DFT results

Crystal; System; Functional; Remark; Bader charge of the O atom [e]
O on N's site in a stack of amorphous HfO2 between TaN(001) electrodes; electrode plane in contact with the oxide, interface 1, first shell of 1 Hf + 5 Ta, defect coverage 8.0×10¹³ cm⁻²; DFT-HSE06; one site in one model; -1.45